Simulation summary

wurtzite GaN [P63mc], Nb on Ga's site, charge 0, spin 1, about C3v symmetry, nucleus: Nb with 4 N at 2.06 to 2.16 Å, part of the defect and with the most spin by HSE06 (remark: transition-metal guests' couplings missed their lab check; much of the isotropic part may be the PAW potential's error; the PAW potential put a test molecule's isotropic part far off; the orbital term is left out, and may be large) → ⁹³Nb HFC principal value (smallest in magnitude) -143 MHz, ⁹³Nb principal hyperfine coupling constant of intermediate magnitude -210 MHz, largest-magnitude principal value of the ⁹³Nb hyperfine tensor -210 MHz, core-polarisation contribution to A_iso(⁹³Nb) -39.9 MHz
YAG (YAG), Cr substituting for Al (CrAl), 16a site, 6-fold coordinated by O, average neighbour distance 1.92 Å, with elemental reservoirs by r2SCAN with HSE06 band edges (remark: not checked against measurements) → formation energy with the Fermi level at midgap 2.20 eV, most stable charge state with the Fermi level at midgap 0.00 e
4H-SiC with SiO2 films on its polar faces, Si atom (bonded to 4 C at 1.73 to 1.95 Å; 2.8 Å from the defect's centre; 3.7 Å into the 4H-SiC from the interface at the Si face (0001) of 4H-SiC) at a Si vacancy (charge +2; 5.8 Å into the 4H-SiC from the interface at the Si face (0001) of 4H-SiC) in a stack by HSE06 (remark: one small model of the interface; atoms move off their sites) → ground-state IAO charge of Si 1.09 e
a-In2O3, one He atom, at one cell's bottleneck, in a ring of 3 In and 3 O atoms, centred 1.84 Å from the nearest atom of the undisturbed glass, closest contact He to O 1.99 Å by PBE0-D3(BJ) on r2SCAN+rVV10 geometries (remark: not checked against measurements; a learned potential made the glass; bonds of the glass change) → gas permeation barrier, taken as the maximum insertion energy along the easiest path through the glass with respect to the free gas 1.95 eV, diffusion energy barrier ΔE_diff (top of the easiest pathway through the glass, with the lowest-energy site as zero) 1.50 eV
gaseous CoBr2, name: cobalt dibromide by binary-encounter-Bethe (BEB) theory on G0W0 levels//ωB97X-D3(BJ) (remark: not checked against measurements) → total electron-impact ionization cross section Q_ion(100 eV) 10.9 Å², total electron-impact ionization cross section Q_ion(200 eV) 8.74 Å², total electron-impact ionization cross section Q_ion(500 eV) 5.29 Å², total electron-impact ionization cross section Q_ion(1000 eV) 3.27 Å²
Pd(111) with a terrace F density of 1.0 per nm², etch step *Pd + *F → PdF(g) (the Pd is an adatom, and takes F from the terrace), surface area of 1.05 nm² per cell by RPBE//r2SCAN+rVV10 (remark: not checked against measurements; a higher saddle may lie on the way; its electronic state is in doubt; the open-shell product is less sure) → overall barrier height with desorption, max(Ej − Ei) for state j after state i 1.77 eV
amorphous In-Ga-Zn oxide (In:Ga:Zn = 4:1:1), O atom (of a hydroxyl; neighbours In at 2.14 Å (which has 5 O), In at 2.30 Å (5 O), In at 2.34 Å (5 O); H at 0.991 Å; 0.99 Å from the defect) at an O vacancy holding two H (charge +2; as one H on metal and a hydroxyl; the missing O was bonded to 4 In; nearest metals In at 2.1 Å, In at 2.3 Å, In at 2.5 Å, In at 2.6 Å and Ga at 3.3 Å) by HSE06 on r2SCAN geometries (remark: such values missed their lab check; a learned potential made the glass) → C_Q(¹⁷O) -4.97 MHz, quadrupolar asymmetry 0.50
wurtzite aluminum nitride [P63mc, no. 186], vacancy–Si defect pair (VN–SiAl), spin-polarized, total moment 1 μB at charge state -1 and 0 μB at charge state -2, not the lowest-energy structure but a metastable one at charge state -2 by r2SCAN (remark: one charge is never the lowest (negative U); a lower electronic state was found; such values missed their lab check) → Franck–Condon energy EFC in final charge state -1, from the ground-state geometry of initial charge state -2 0.73 eV, Huang–Rhys factor for lattice relaxation after the charge-state change -2 → -1, evaluated in charge state -1 12, effective phonon energy ħΩ in charge state -1, along the -1/-2 configuration coordinate 52 meV, Franck–Condon energy EFC in final charge state -2, from the ground-state geometry of initial charge state -1 0.69 eV, Huang–Rhys factor for lattice relaxation after the charge-state change -1 → -2, evaluated in charge state -2 11, effective phonon energy ħΩ in charge state -2, along the -1/-2 configuration coordinate 52 meV
m-HfO2 (-111) slab in vacuum (P21/c, 6 cation layers), with 2 H2O taken up on each face, doped with 1 La for Hf and 1 interstitial H per 44 Å² cell, dopants in the middle layers by PBEsol on r2SCAN+rVV10 geometries (remark: not checked against measurements) → solution energy E_sol referenced to h-La2O3, H2O and m-HfO2 0.901 eV per La
hexagonal Ti2AlC [P63/mmc, no. 194], He at a vacancy trap on the Al sublattice by RPBE on rescaled r2SCAN geometries (remark: not checked against measurements) → log₁₀ cv for 50% He trapping at 100 °C (cv in vacancies per host atom) -24.6, log₁₀ cv for 50% He trapping at 400 °C (cv in vacancies per host atom) -14.0, log₁₀ cv for 50% He trapping at 800 °C (cv in vacancies per host atom) -9.1
oxygen vacancy with an added hydrogen atom near the interface of Al2O3 deposited on Al0.25Ga0.75N(0001), Ga-face (0001) Al0.25Ga0.75N/a-Al2O3 interface 1, 0.8 Å into the Al2O3 by r2SCAN (remark: one site in one model; a nearby site is lower; a lower state of another sort isn't counted; a lower structure may be missing; not checked against measurements) → H binding energy (positive if bound) relative to interstitial H 4.8 Å into amorphous Al2O3, Fermi level at mid-gap of Al0.25Ga0.75N 0.30 eV
cleavage of the Si–Ge bond by HF in water for the SiF3-Ge(GeH3)3 cluster model of SiGe, 3 additional explicit water molecules, 1 M etchant, associative mechanism by ωB97M-V/SMD//B3LYP-D4 (remark: this method missed its lab check) → ΔEel(separated reactants → reactant complex) -25.3 kJ/mol, electronic energy of the first transition structure (Si–F formation accompanied by H transfer) measured from the reactants at infinite separation -22.3 kJ/mol, ΔEel (separated reactants → INT1 adduct) -57.5 kJ/mol, relative electronic energy of TS2 (Si-Ge scission, separated reactants as zero) 18.0 kJ/mol, electronic energy of the second intermediate (bond cleaved, new group on the central atom) relative to the separated reactants 8.5 kJ/mol, electronic energy of the third transition state relative to the separated reactants, Si-O forms and H transfer 13.5 kJ/mol